First-principles data

Task: estimate the RPBE + transition-state theory with a kT/h prefactor result for an undercoordinated Ge atom (three bonds to Si, one dangling bond) near the boundary between SiO₂ and the (001) surface of relaxed Si₀.₇₅Ge₀.₂₅ (0.5 Å into the Si0.75Ge0.25 from interface 2, total charge 0, reaction: Ge• + H2O → Ge-OH + H) (remark: one path at one site in one model; the released atom ends up bonded, not free; an end point may not be fully relaxed; the products have a lower arrangement; not checked against measurements).
Answer: log10 of the zero-point-corrected reverse rate per second (at 125 °C) 7.7 and log10 of the zero-point-corrected reverse rate per second (at 400 °C) 10.1